Q: What does r2SCAN on HSE06 geometries give for N on O's site next to a vacancy of Ga in β-Ga2O3 [C2/m] (charge +3, spin 1/2, on the Ga site with 4 O at a mean 1.84 Å and the O site with 3 Ga at a mean 1.91 Å, about Cs symmetry, nucleus: Ga with 5 O at 1.89 to 2.04 Å, 3.22 Å from the atom with the most spin)?
A: The ⁶⁹Ga quadrupole coupling constant is 16.5 MHz and the Voronoi spin population of the atom is 0.003 electrons.

Task: estimate the DD-PBE0 on HSE06 geometries result for B incorporated on the Ga sublattice in hexagonal GaN (charge +1, spin 1/2, about C3v symmetry, nucleus: Ga with 4 N at 1.95 Å, 4.35 Å from the atom with the most spin, mean of 6 alike).
Answer: ⁶⁹Ga quadrupole coupling constant 1.39 MHz and Voronoi spin population of the atom 0.001 electrons